Compound; Space group; Case; Theory; Remark; Result; experiment
rhombohedral AlCu; R-3m; neutral point defect Al_Cu, 32-atom supercell, Al-rich conditions; MACE-MPA-0 (machine-learned potential); -; formation energy 0.12 eV; -
Cd4S3Se; R3m; P substituting for S (site 3 of 3), 1 in 12; PBE; doubtful: the moment doesn't fit the electron count, so bands are partly filled on this k-mesh; "net spin moment of the cell 0.555 μB; largest spin moment on one atom 0.116 μB"; -
rhombohedral InGaS2; R3m; -; PBE+D3(BJ); -; hole mass (harmonic mean over directions) 0.296 m_e; -
tetragonal CaBe2Ge2 (100); P4/nmm; t_film = 6.0 Å; PBEsol+D3(BJ); doubtful: it includes the strain energy of another functional's geometry; surface energy 1.49 J/m²; -
rutile VO2 (100); -; t_film = 4.5 Å; RPBE; -; magnetic moment 0.33 μB per atom; -
cubic Cu3Ni (111); Pm-3m; t_film = 4.1 Å; PBE; -; computed band gap 0.00 eV; bulk Cu0.75Ni0.25 (alloy, Fm-3m): band gap = 0 eV (metallic, no gap)
tetragonal Fe2Co3Ni3; P-4m2; point defect Pt_Co (next to 2 Co, 4 Fe and 6 Ni), site fraction 1/12; PBEsol; -; "lattice constant a 3.523 Å; lattice constant c 6.936 Å; mean distance from the doped site to its 12 nearest neighbours 2.529 Å; change in volume per atom 1.679 %"; -
orthorhombic TiCrO4 (100); Pmn21; t_film = 7.3 Å; WC; doubtful: so small a gap may close between the k-points; computed band gap 0.02 eV; -